| Compound | System | Method | Remark | Result |
|---|---|---|---|---|
| methylated amorphous SiO₂ with 2.8 Si-CH₃/nm² and 1.4 OH/nm² (model of SiOCH) | reaction O-H* + benzaldehyde → O-(benzaldehyde·H)*, 10 Pa gas pressure, 1.45 nm² cell | transition-state theory on ωB97M-V//r2SCAN+rVV10 | r2SCAN+rVV10 missed its lab check on sticking probabilities; a lower, reacted state exists; one patch of a glass that a learned potential made; the product can fall back, so it assumes a further step that takes 1 s; the slab may have a lower form | log10 of the site-normalised net rate (s⁻¹) at 150 °C, parallel reactions not considered -12.5; log10 of the site-normalised net rate (s⁻¹) at 250 °C, parallel reactions not considered -10.4; log10 of the site-normalised net rate (s⁻¹) at 350 °C, parallel reactions not considered -10.0; log10 of the site-normalised net rate (s⁻¹) at 450 °C, parallel reactions not considered -10.5 |
| Ru (0001), bare | reaction AlMe3 → C3H8Al* + H* (by C-H scission; AlMe3 = trimethylaluminium) at a full inhibitor layer of aniline (bound by aniline → C6H6N* + ½ H2; 1.9 per nm²), 10 Pa gas pressure, 1.57 nm² cell | transition-state theory on optB88-vdW//r2SCAN+rVV10 | not checked against measurements; an unconfirmed saddle; assumes that the H is carried off; other bonds change too; with estimated vibrations | log10 of the site-normalised net rate (s⁻¹) at 150 °C, parallel reactions not considered 4.5; log10 of the site-normalised net rate (s⁻¹) at 250 °C, parallel reactions not considered 4.4; log10 of the site-normalised net rate (s⁻¹) at 350 °C, parallel reactions not considered 4.4 |
| Mo (110), bare | reaction MoO2(acac)2 → C10H13MoO6* + H* (by C-H scission; MoO2(acac)2 = bis(acetylacetonato)dioxomolybdenum) at a full inhibitor layer of bis(dimethylamino)dimethylsilane (bound by SiMe2(NMe2)2 → SiC6H17N2* + ½ H2; 2.0 per nm²), less one molecule per cell,, 10 Pa gas pressure, 1.54 nm² cell | transition-state theory on rev-vdW-DF2//r2SCAN+rVV10 | not checked against measurements; assumes that the H is carried off; with estimated vibrations | log10 of the site-normalised net rate (s⁻¹) at 150 °C, parallel reactions not considered 4.1; log10 of the site-normalised net rate (s⁻¹) at 250 °C, parallel reactions not considered 4.1; log10 of the site-normalised net rate (s⁻¹) at 350 °C, parallel reactions not considered 4.1 |
| amorphous HfO₂ with 6.7 OH per 100 Å² of surface | reaction [C4H10N]* + HfCl4 → Cl* + [C4H10N]HfCl3 at a full inhibitor layer of butylamine (bound by BuNH2 + OH* → C4H10N* + H2O; 4.2 per nm²), less one molecule per cell,, 10 Pa gas pressure, 1.19 nm² cell | transition-state theory on r2SCAN+rVV10 | not checked against measurements; from a constrained structure, not a true saddle; in the adsorbed product the ligand only bridges to the surface; one patch of a glass that a learned potential made; the constraint may raise the top; the products lie above the transition state; with estimated vibrations | log10 of the site-normalised net rate (s⁻¹) at 150 °C, parallel reactions not considered -1.7; log10 of the site-normalised net rate (s⁻¹) at 250 °C, parallel reactions not considered 2.2; log10 of the site-normalised net rate (s⁻¹) at 350 °C, parallel reactions not considered 3.9 |
| W (110), bare | reaction MoCl5 → MoCl4* + Cl* at a full inhibitor layer of HCOOH (bound by HCOOH → CHO2* + ½ H2; 7.4 per nm²), 10 Pa gas pressure, 1.48 nm² cell | transition-state theory on r2SCAN+rVV10 | not checked against measurements; from a constrained structure, not a true saddle; the inhibitors move aside, over an unknown barrier; the product can fall back, so it assumes a further step that takes 1 s; the top may be a constrained point on the way into the layer; with estimated vibrations | log10 of the site-normalised net rate (s⁻¹) at 250 °C, parallel reactions not considered -4.9; log10 of the site-normalised net rate (s⁻¹) at 400 °C, parallel reactions not considered -4.0; log10 of the site-normalised net rate (s⁻¹) at 550 °C, parallel reactions not considered -5.4 |
| non-crystalline Si₃N₄ with 4.3 surface NH₂ and 4.3 surface NH per square nanometer | reaction N-H* + SiMe3(OMe) → N-SiMe3* + MeOH (SiMe3(OMe) = methoxytrimethylsilane), 10 Pa gas pressure, 1.16 nm² cell | transition-state theory on r2SCAN+rVV10 | this method missed its lab check on sticking probabilities; a higher saddle may lie on the way; its edge-sharing tetrahedra may be unusually reactive; one patch of a glass that a learned potential made; the slab has a lower form | log10 of the site-normalised net rate (s⁻¹) at 150 °C, parallel reactions not considered -11.7; log10 of the site-normalised net rate (s⁻¹) at 250 °C, parallel reactions not considered -10.1; log10 of the site-normalised net rate (s⁻¹) at 350 °C, parallel reactions not considered -8.9; log10 of the site-normalised net rate (s⁻¹) at 450 °C, parallel reactions not considered -8.1 |
| bare TiN(100) | reaction [C5H4N]* + Ru(chd)(CO)3 → [C5H4N]Ru(chd)(CO)2* + CO (Ru(chd)(CO)3 = tricarbonyl(1,3-cyclohexadiene)ruthenium) at a full inhibitor layer of pyridine (bound by pyridine → C5H4N* + ½ H2; 4.5 per nm²), less one molecule per cell,, 1.78 nm² cell, gas at 10 Pa | transition-state theory on r2SCAN+rVV10 | not checked against measurements; a by-product's leaving isn't counted; a spectator ligand has slipped on or left its metal; from a constrained structure, not a true saddle; other bonds change too; with estimated vibrations | log10 of the site-normalised net rate (s⁻¹) at 150 °C, parallel reactions not considered -26.6; log10 of the site-normalised net rate (s⁻¹) at 250 °C, parallel reactions not considered -22.1; log10 of the site-normalised net rate (s⁻¹) at 350 °C, parallel reactions not considered -18.9 |
| amorphous Al₂O₃ with 7.2 OH per 100 Å² of surface | reaction MoCl5 → MoCl4* + Cl* at a full inhibitor layer of butyl(dimethylamino)dimethylsilane (bound by SiMe2(nBu)(NMe2) + H* → SiC6H15* + C2H7N; 2.7 per nm²), less one molecule per cell,, 10 Pa gas pressure, 1.11 nm² cell | transition-state theory on rev-vdW-DF2//r2SCAN+rVV10 | not checked against measurements; an unconfirmed saddle; one patch of a glass that a learned potential made; the product can fall back, so it assumes a further step that takes 1 s; the reference layer relaxed to a lower form; the slab has a lower form; with estimated vibrations | log10 of the site-normalised net rate (s⁻¹) at 250 °C, parallel reactions not considered -9.4; log10 of the site-normalised net rate (s⁻¹) at 400 °C, parallel reactions not considered -10.4; log10 of the site-normalised net rate (s⁻¹) at 550 °C, parallel reactions not considered -11.0 |
| Cu (111), bare | reaction MoO2Cl2 → MoO2Cl* + Cl*, 10 Pa gas pressure, 0.88 nm² cell | transition-state theory on r2SCAN+rVV10 | this method missed its lab check on sticking probabilities; the product can fall back, so it assumes a further step that takes 1 s | log10 of the site-normalised net rate (s⁻¹) at 150 °C, parallel reactions not considered 4.2; log10 of the site-normalised net rate (s⁻¹) at 250 °C, parallel reactions not considered 3.8; log10 of the site-normalised net rate (s⁻¹) at 350 °C, parallel reactions not considered 1.9; log10 of the site-normalised net rate (s⁻¹) at 450 °C, parallel reactions not considered -0.1 |